With r²SCAN, we obtain for substitutional V on the Pd site in amorphous Pd80Si20 (averaged over sites) (remark: not checked against measurements; a learned potential made the glass; some hops differ from the host atom's; sites were chosen for an easy hop of the host's atom) a vacancy binding energy, E_b, with a neighbouring Pd vacancy (positive if attractive) of -0.09 eV.